tetragonal SnCu2Sc2 [P4/mbm] by DFT (r2SCAN) -> field gradient Vzz (Sc) -3.23 ×10²¹ V/m², field gradient's asymmetry (Sc) 0.44, quadrupole coupling size (Sc) 17.2 MHz, highest NQR line (Sc) 3.60 MHz, field gradient Vzz (Cu) -3.04 ×10²¹ V/m², field gradient's asymmetry (Cu) 0.47
wurtz-stannite CdLi2SiS4 by DFT (r2SCAN) -> field gradient Vzz (Li) 0.043 ×10²¹ V/m², field gradient's asymmetry (Li) 0.69, quadrupole coupling size (Li) 0.042 MHz, highest NQR line (Li) 0.023 MHz, field gradient Vzz (Cd) 2.64 ×10²¹ V/m², field gradient's asymmetry (Cd) 0.05
tetragonal AgPt4Ba2Ge3 [P-4m2] by DFT (r2SCAN) -> field gradient Vzz (Ba) -2.73 ×10²¹ V/m², field gradient's asymmetry (Ba) 0.36, quadrupole coupling size (Ba) 15.6 MHz, highest NQR line (Ba) 7.96 MHz, field gradient Vzz (Ag) 4.36 ×10²¹ V/m², field gradient's asymmetry (Ag) 0.00
cubic PuNaFr2I6 [Fm-3m] by r²SCAN+U -> field gradient Vzz (Fr) -0.07 ×10²¹ V/m², field gradient's asymmetry (Fr) 0.00, field gradient Vzz (Na) -0.065 ×10²¹ V/m², field gradient's asymmetry (Na) 0.00, quadrupole coupling size (Na) 0.164 MHz, highest NQR line (Na) 0.082 MHz
tetragonal TlGeI2Br [I4cm] by r²SCAN+rVV10 -> field gradient Vzz (I) 35.7 ×10²¹ V/m², field gradient's asymmetry (I) 0.16, quadrupole coupling size (I) 593 MHz, highest NQR line (I) 177 MHz, field gradient Vzz (Br) 32.0 ×10²¹ V/m², field gradient's asymmetry (Br) 0.00
LiAg3Cl6 [Cmmm] by DFT (r2SCAN) -> field gradient Vzz (Li) 0.14 ×10²¹ V/m², field gradient's asymmetry (Li) 0.06, quadrupole coupling size (Li) 0.138 MHz, highest NQR line (Li) 0.069 MHz
tetragonal C20H20S4Sn [I-4] by r²SCAN+rVV10 -> field gradient Vzz (Sn) -3.26 ×10²¹ V/m², field gradient's asymmetry (Sn) 0.00, field gradient Vzz (S) 16.0 ×10²¹ V/m², field gradient's asymmetry (S) 0.34, quadrupole coupling size (S) 26.8 MHz, highest NQR line (S) 13.7 MHz
monoclinic C3H9F5OSiTe [P21/c] by r²SCAN+rVV10 -> field gradient Vzz (Si) 8.98 ×10²¹ V/m², field gradient's asymmetry (Si) 0.03, field gradient Vzz (O) 14.8 ×10²¹ V/m², field gradient's asymmetry (O) 0.37, quadrupole coupling size (O) 9.15 MHz, highest NQR line (O) 2.68 MHz
rhombohedral Fe3SbP6O24 [R3] by r²SCAN+U -> field gradient Vzz (Sb) -0.18 ×10²¹ V/m², field gradient's asymmetry (Sb) 0.00, quadrupole coupling size (Sb) 2.39 MHz, highest NQR line (Sb) 0.717 MHz
cubic Cu4RhHf [F-43m] by DFT (r2SCAN) -> field gradient Vzz (Hf) 0.00 ×10²¹ V/m², field gradient Vzz (Rh) 0.00 ×10²¹ V/m², field gradient Vzz (Cu) -0.69 ×10²¹ V/m², field gradient's asymmetry (Cu) 0.00, quadrupole coupling size (Cu) 3.66 MHz, highest NQR line (Cu) 1.83 MHz
triclinic C22H14O [P-1] by r²SCAN+rVV10 -> field gradient Vzz (O) 15.0 ×10²¹ V/m², field gradient's asymmetry (O) 0.57, quadrupole coupling size (O) 9.29 MHz, highest NQR line (O) 2.64 MHz
trigonal TaGa2Sr3O9 [P-3m1] by DFT (r2SCAN) -> field gradient Vzz (Ga) -0.25 ×10²¹ V/m², field gradient's asymmetry (Ga) 0.00, quadrupole coupling size (Ga) 1.05 MHz, highest NQR line (Ga) 0.523 MHz, field gradient Vzz (Ta) -1.33 ×10²¹ V/m², field gradient's asymmetry (Ta) 0.00
triclinic C22H30MnN12O8 [P-1] by r²SCAN+rVV10 -> field gradient Vzz (Mn) 2.80 ×10²¹ V/m², field gradient's asymmetry (Mn) 0.75, quadrupole coupling size (Mn) 22.4 MHz, highest NQR line (Mn) 6.17 MHz
tetragonal Al2InPt9 [P4/mmm] by DFT (r2SCAN) -> field gradient Vzz (In) 2.92 ×10²¹ V/m², field gradient's asymmetry (In) 0.00, quadrupole coupling size (In) 54.6 MHz, highest NQR line (In) 9.09 MHz, field gradient Vzz (Al) -0.21 ×10²¹ V/m², field gradient's asymmetry (Al) 0.00
hexagonal GaAuSc [P-6m2] by DFT (r2SCAN) -> field gradient Vzz (Ga) 7.01 ×10²¹ V/m², field gradient's asymmetry (Ga) 0.00, quadrupole coupling size (Ga) 29.0 MHz, highest NQR line (Ga) 14.5 MHz
tetragonal Zn4Pt3Ni [I4/mmm] by DFT (r2SCAN) -> field gradient Vzz (Ni) 2.02 ×10²¹ V/m², field gradient's asymmetry (Ni) 0.00, quadrupole coupling size (Ni) 7.91 MHz, highest NQR line (Ni) 3.95 MHz, field gradient Vzz (Zn) -2.16 ×10²¹ V/m², field gradient's asymmetry (Zn) 0.71